First-principles data

MACE-MPA-0 (machine-learned potential) predicts that Cs2KIrH6 (cesium potassium iridium hydride) (Fm-3m) (remark: without LO-TO splitting) has a highest Γ-point phonon frequency of 1907 cm⁻¹. MACE-MPA-0 (machine-learned potential) gives Ba2ScAuO4 (P4/mmm) (remark: without LO-TO splitting) a highest Γ-point phonon frequency of 605 cm⁻¹. SevenNet-l3i5 (machine-learned potential) predicts that V5Al (Cmmm) (on the lattice of Nb5Al) (remark: without LO-TO splitting) has a highest Γ-point phonon frequency of 213 cm⁻¹. GGA-PBEsol gives CaInGaTe2S2 (P1) (remark: without LO-TO splitting) a highest Γ-point phonon frequency of 342 cm⁻¹. optPBE-vdW predicts that dipotassium ditelluride (KTe) (P63/mmc) (remark: without LO-TO splitting) has a highest Γ-point phonon frequency of 162 cm⁻¹. r²SCAN predicts that NaLiSrSiO4 (I-4) (-3% biaxial strain in the (001) plane) (remark: without LO-TO splitting) has a highest Γ-point phonon frequency of 895 cm⁻¹. PET-OMat-S (machine-learned potential) predicts that Ti2TaCu (P4/mmm) (remark: without LO-TO splitting) has a highest Γ-point phonon frequency of 236 cm⁻¹. rigid-ion Morse (force field) predicts that strontium zinc oxide (SrZnO2) (Pnma) (at 8 GPa) (remark: without LO-TO splitting) has a highest Γ-point phonon frequency of 795 cm⁻¹. GGA-PBEsol gives HgGeF6 (R-3m) (on the lattice of HgHfF6) (remark: without LO-TO splitting) a highest Γ-point phonon frequency of 577 cm⁻¹. SOGGA gives YFe2Ga2C (P4/mmm) (-3% biaxial strain in the (001) plane) (remark: without LO-TO splitting) a highest Γ-point phonon frequency of 713 cm⁻¹. HISS gives Zr3Cu (P4/mmm) (remark: without LO-TO splitting) a highest Γ-point phonon frequency of 195 cm⁻¹. GGA-PBEsol gives intermetallic TiNiCuAl (F-43m) (at 4 GPa) (remark: without LO-TO splitting) a highest Γ-point phonon frequency of 325 cm⁻¹.